DFT-LDA predicts that LiAuMoCl6 (space group R3) has a DOS near E_F (about ±0.2 eV) of 0.545 states/eV per atom, a spin polarization ratio near the Fermi energy of 99.83 % and a largest single-site spin moment (m_max) of 1.507 μB. vdW-DF-cx predicts that Ge (space group P4_32_12) (remark: doubtful) has a relative energy E_rel (reference: P63/mmc structure) of 91.51 meV atom⁻¹. SevenNet-l3i5 (machine-learned potential) predicts that Li4SnH4 (space group I4/m) (remark: doubtful: it relaxed to a cell whose proportions differ from the given one's by over 8%) has a G_Hill of 19.64 GPa, a Hill-averaged Young's modulus of 50.73 GPa, an elastic tensor component C11 of 59.47 GPa, an elastic tensor component C12 of 20.37 GPa, an elastic tensor component C13 of 36.96 GPa and an elastic tensor component C33 of 65.74 GPa. GGA-PBE gives NaGdGa6 (space group P4/mmm) a volume per atom of 19.8 Å3/atom.